Simulation summary

Calculations on RuV2O5 (P2/c) with r2SCAN+U yield a ΔH_f of -2.0 eV per atom.

Calculations on GaHg5P2O (Pca21, #29) with r2SCAN+rVV10 yield a ΔH_f of -0.4 eV per atom.

Calculations on Mn2NaCsP2 (P4/nmm, #129) with r2SCAN+rVV10 yield a ΔH_f of -0.7 eV per atom.

With r2SCAN meta-GGA, we obtain for Ni2Al2Si (P3m1) a ΔH_f of -0.6 eV per atom.

Calculations on HfInZnN3 (Cmc21, #36) with r2SCAN meta-GGA yield a ΔH_f of -0.7 eV per atom.

With r2SCAN meta-GGA, we obtain for Al4CaAs4S (Amm2, #38) a ΔH_f of -0.9 eV per atom.

With r2SCAN meta-GGA, we obtain for Au2ZrGeNbAsO10 (P21, #4) (spin-unpolarized) a ΔH_f of -1.8 eV per atom.

With r2SCAN+rVV10, we obtain for Al23Sn12BAs23N (P3) (no spin) a ΔH_f of -0.4 eV per atom.

With r2SCAN meta-GGA, we obtain for VZrTbO6 (P2/c, #13) (spin-unpolarized) a ΔH_f of -3.4 eV per atom.

Calculations on BaSb2O6 (P-31m) with r2SCAN meta-GGA yield a ΔH_f of -2.1 eV per atom.

Measurements on PdTe2 (P-3m1) find a formation enthalpy of -75.75 kJ/mol (298.15 K, solution calorimetry). With r2SCAN meta-GGA, we obtain for PdTe2 (R-3m, #166) a ΔH_f of -0.3 eV per atom.

Calculations on RhCa2Si (Cmcm, #63) with r2SCAN meta-GGA yield a ΔH_f of -0.6 eV per atom.